Computed values

r2SCAN+rVV10 predicts that a loss peak (mostly the antisymmetric Si-O stretch of O bonded to two Si) in the infrared difference spectrum (after less before, reacting groups only, field normal to the surface, 20 cm-1 line width) of the step O-SiMe3* + AlMe3 → O-AlMe2* + SiMe4 (earlier: SiMe3(NMe2) binds at O-H and loses NMe2 as HNMe2) on (101)-oriented alpha-cristobalite SiO2 with 4.9 Q3 Si-OH surface sites per nm² (computational cell 1.6 nm² in area) (remark: such values missed their lab check in r2SCAN+rVV10; the product may have lower forms) has a harmonic frequency ω of 1083 1/cm.